Within PET-OMat-S (machine-learned potential), Ag2AuSn (Cmcm) (remark: doubtful: the cell and its end members may not have kept one structure) is found to have an energy relative to the composition-weighted average of Au3Sn and Ag3Sn in their Cmcm forms of -14.02 meV per atom.